First-principles data

r2SCAN+rVV10 gives SrAg2TeSe4 in Imma a mean Bader charge (Ag) of 0.40 e, a mean Bader charge (Sr) of 1.47 e, a mean Bader charge (Te) of 0.72 e and a mean Bader charge (Se) of -0.74 e. r2SCAN+rVV10 predicts that AgPuBr4 in C2/m, no. 12 has a mean Bader charge (Ag) of 0.51 e, a mean Bader charge (Pu) of 1.90 e and a mean Bader charge (Br) of -0.60 e. r2SCAN gives La4Rh3Cu in Pmm2, no. 25 a mean Bader charge (La) of 1.27 e, a mean Bader charge (Rh) of -1.40 e and a mean Bader charge (Cu) of -0.91 e. r2SCAN gives VRhPt4 in Cmc21, no. 36 a mean Bader charge (V) of 1.42 e, a mean Bader charge (Rh) of -0.05 e and a mean Bader charge (Pt) of -0.34 e. r2SCAN gives La2ZnIn8 in P4/mmm, no. 123 a mean Bader charge (La) of 1.24 e, a mean Bader charge (Zn) of -0.17 e and a mean Bader charge (In) of -0.29 e. r2SCAN+rVV10 gives C8H11ClCuN2O3S in P-1 a mean Bader charge (N) of -1.21 e, a mean Bader charge (H) of 0.12 e, a mean Bader charge (Cu) of 1.11 e, a mean Bader charge (C) of 0.18 e, a mean Bader charge (O) of -1.40 e and a mean Bader charge (S) of 3.35 e. r2SCAN+U+rVV10 predicts that Cs2RbMn3Cl9 in R-3m, no. 166 has a mean Bader charge (Cs) of 0.88 e, a mean Bader charge (Rb) of 0.89 e, a mean Bader charge (Mn) of 1.44 e and a mean Bader charge (Cl) of -0.78 e. r2SCAN+rVV10 predicts that K2TlCaBr5 in Cmc21, no. 36 has a mean Bader charge (K) of 0.85 e, a mean Bader charge (Tl) of 0.65 e, a mean Bader charge (Ca) of 1.56 e and a mean Bader charge (Br) of -0.78 e. r2SCAN predicts that ScRh4PdGa2 in P4/mmm, no. 123 has a mean Bader charge (Sc) of 1.58 e, a mean Bader charge (Rh) of -0.59 e, a mean Bader charge (Pd) of -0.16 e and a mean Bader charge (Ga) of 0.46 e. r2SCAN predicts that La2YAg in P4mm has a mean Bader charge (La) of 0.31 e, a mean Bader charge (Y) of 0.99 e and a mean Bader charge (Ag) of -1.57 e. r2SCAN+rVV10 gives Tl3Y3HfTe8 in R-3m, no. 166 a mean Bader charge (Tl) of 0.51 e, a mean Bader charge (Y) of 1.84 e, a mean Bader charge (Hf) of 1.89 e and a mean Bader charge (Te) of -1.12 e. r2SCAN+U gives Nd2Mo2O7 in I41/a, no. 88 a mean Bader charge (Nd) of 2.23 e, a mean Bader charge (Mo) of 2.37 e and a mean Bader charge (O) of -1.32 e.